[PBEsol at r²SCAN's lattice] α-quartz germanium dioxide (P3₁21), defect pair of the hydrogen interstitial and a nitrogen dopant on an oxygen site (Hᵢ–N_O), charge state +1, C1 symmetry: H...O separation between the hydrogen of the defect and the closest acceptor it points towards = 2.022 Å, bond length r(N–H) in the defect centre = 1.052 Å